Calculated properties

Q: What does DFT-r2SCAN give for PtAl$_{4}$Ge [P4/mmm, tetragonal]?
A: The shear modulus is 48.6 GPa, the elastic modulus is 126 GPa, the Poisson's coefficient ν is 0.30, the crystallographic density D$_{x}$ is 5.84 g/cm3, the B is 105 GPa and the universal anisotropy factor A$_{U}$ is 1.1.